Calculated properties

crystal, space group, case, functional, cell volume per atom [A^3/atom]
MgZn2O3, P3m1, at 12 GPa, rigid-ion Morse (force field), 11.0
Nb3WNi4Si4, Pm, ε_biax = -1.6% in the (001) plane, DFT-LDA, 12.6